Calculated properties

Zn3Ta2O8 (zinc tantalum oxide) (Cmce) was studied in LDA+U (remark: doubtful), where its hole effective mass (harmonic mean over directions) equals 2.250 mₑ.

NaAgS (sodium silver sulfide) (P4/nmm) was studied in DFT-r2SCAN, where its hole effective mass (harmonic mean over directions) equals 0.436 mₑ.

In4AlP5 (R3m) was studied in DFT-PBEsol, where its hole effective mass (harmonic mean over directions) equals 0.173 mₑ, its isotropic shear modulus μ (Hill approximation) equals 34.28 GPa, its aggregate Young's modulus Y (VRH) equals 88.45 GPa, its elastic stiffness constant C11 equals 122.7 GPa and its elastic stiffness constant C12 equals 47.34 GPa.

Within DFT-PBEsol, BaInSb (P3m1) is found to have a hole effective mass (harmonic mean over directions) of 0.202 mₑ, an isotropic shear modulus μ (Hill approximation) of 15.34 GPa, an aggregate Young's modulus Y (VRH) of 39.84 GPa, an elastic stiffness constant C11 of 62.77 GPa and an elastic stiffness constant C12 of 22.69 GPa.

Within DFT-r2SCAN, Cs4Cd2SeS3 (Cm) (remark: doubtful) is found to have a hole effective mass (harmonic mean over directions) of 1.910 mₑ.

Tl2SiCl6 (Fm-3m) was studied in DFT-r2SCAN, where its hole effective mass (harmonic mean over directions) equals 0.872 mₑ.

SrSiAs2 (I-42d) was studied in AM05, where its hole effective mass (harmonic mean over directions) equals 0.263 mₑ.

Ag2ZnSiSe2S2 (C2) was studied in DFT-PBEsol, where its hole effective mass (harmonic mean over directions) equals 0.820 mₑ, its maximum zone-centre phonon frequency ω_max of the modelled cell equals 472.0 1/cm and its energy relative to the composition-weighted average of Ag2ZnSiSe4 and Ag2ZnSiS4 in their I-4 forms equals 5.016 meV/atom.

Cs2GeP2 (Ibam) was studied in r2SCAN+SOC, where its hole effective mass (harmonic mean over directions) equals 0.961 mₑ.

Within DFT-r2SCAN, Zr2Pt2GaP (I-42d) is found to have a hole effective mass (harmonic mean over directions) of 0.556 mₑ.

Within MS-PBEl, ScKF4 (scandium potassium fluoride) (P4/mmm) (remark: doubtful) is found to have a hole effective mass (harmonic mean over directions) of 2.399 mₑ.

Within rev-vdW-DF2, CaLi2S2 (calcium lithium sulfide) (P-3m1) is found to have a hole effective mass (harmonic mean over directions) of 0.635 mₑ, an isotropic shear modulus μ (Hill approximation) of 36.91 GPa, an aggregate Young's modulus Y (VRH) of 88.72 GPa, an elastic stiffness constant C11 of 96.18 GPa and an elastic stiffness constant C12 of 24.29 GPa.

Within DFT-r2SCAN, In6AlSb7 (indium aluminum antimonide) (I-4m2) (remark: doubtful: the gap is so narrow that the bands may be inverted) is found to have a hole effective mass (harmonic mean over directions) of 0.050 mₑ.

Within TM, Cd2Pb2SSe2Te (Amm2) is found to have a hole effective mass (harmonic mean over directions) of 0.612 mₑ.

LiNbIrTl (F-43m) was studied in DFT-r2SCAN, where its hole effective mass (harmonic mean over directions) equals 0.289 mₑ.

SrCaAlNbO6 (F-43m) was studied in DFT-r2SCAN (remark: doubtful), where its hole effective mass (harmonic mean over directions) equals 1.161 mₑ.

Within TASK, Na2CuPS4 (I-42m) is found to have a hole effective mass (harmonic mean over directions) of 2.852 mₑ.

Within DFT-r2SCAN, RbYSeTe (R3m) is found to have a hole effective mass (harmonic mean over directions) of 0.430 mₑ.

Within DFT (LDA), Pb3HgTe4 (lead mercury telluride) (Pm) is found to have a hole effective mass (harmonic mean over directions) of 0.332 mₑ.

Within DFT-HSE06, MgTl2ZnF6 (Fm-3m) is found to have a hole effective mass (harmonic mean over directions) of 1.638 mₑ.

Within DFT (LDA), Hg2Zn4S5Se (R3m) is found to have a hole effective mass (harmonic mean over directions) of 0.230 mₑ.

B2CSe (I-42d) was studied in DFT-r2SCAN, where its hole effective mass (harmonic mean over directions) equals 0.332 mₑ.

Ba2PtSe (R-3m) was studied in DFT-PBEsol, where its hole effective mass (harmonic mean over directions) equals 0.272 mₑ, its isotropic shear modulus μ (Hill approximation) equals 20.74 GPa, its aggregate Young's modulus Y (VRH) equals 53.46 GPa, its elastic stiffness constant C11 equals 68.35 GPa and its elastic stiffness constant C12 equals 24.70 GPa.

Within DFT-r2SCAN, BaPdO3 (barium palladium oxide) (C2/m) (remark: doubtful) is found to have a hole effective mass (harmonic mean over directions) of 2.404 mₑ.

Within DFT (LDA), CdZn3S2Se2 (Amm2) is found to have a hole effective mass (harmonic mean over directions) of 0.295 mₑ, an isotropic shear modulus μ (Hill approximation) of 27.51 GPa, an aggregate Young's modulus Y (VRH) of 73.36 GPa, a ν (Hill average) of 0.333, a polycrystalline P-wave velocity of 4.627 km s⁻¹ and a vt (polycrystal) of 2.315 km s⁻¹.

Within DFT-r2SCAN, Ba2Te2SeS (P1) (remark: doubtful: the k-mesh, or the interpolation on it, may be too coarse) is found to have a hole effective mass (harmonic mean over directions) of 1.241 mₑ and an energy relative to the composition-weighted average of Ba2Se3S and Ba2Te3S in their P1 forms of 13.96 meV/atom.

Within DFT-r2SCAN, LaInTe2 (lanthanum indium telluride) (Amm2) is found to have a hole effective mass (harmonic mean over directions) of 0.384 mₑ.

Within GAM, LuSbO3 (R3m) is found to have a hole effective mass (harmonic mean over directions) of 2.097 mₑ.

Pb4CdS3Se2 (R3m) was studied in DFT-r2SCAN, where its hole effective mass (harmonic mean over directions) equals 0.246 mₑ.

CsNa2CuO2 (cesium sodium copper oxide) (I4/mmm) was studied in TASK (remark: doubtful), where its hole effective mass (harmonic mean over directions) equals 3.587 mₑ.

Within optB86b-vdW, PtSeO4 (I-4) (remark: doubtful) is found to have a hole effective mass (harmonic mean over directions) of 2.841 mₑ.

Within DFT-PBEsol, PbTa2O6 (lead metatantalate) (C2/m) is found to have a hole effective mass (harmonic mean over directions) of 0.718 mₑ, an isotropic shear modulus μ (Hill approximation) of 47.48 GPa, an aggregate Young's modulus Y (VRH) of 122.9 GPa, a maximum zone-centre phonon frequency ω_max of the modelled cell of 820.6 1/cm, a ν (Hill average) of 0.294 and a polycrystalline P-wave velocity of 4.422 km s⁻¹.